First-principles data

Task: estimate the DFT-PBEsol result for Na₃LiSn₂O₆ (space group #1) (remark: doubtful: the cell and its end members may not have kept one structure).
Answer: Na₂SnO₃–Li₂SnO₃ mixing energy (C2/c endmembers as reference) 16.74 meV per atom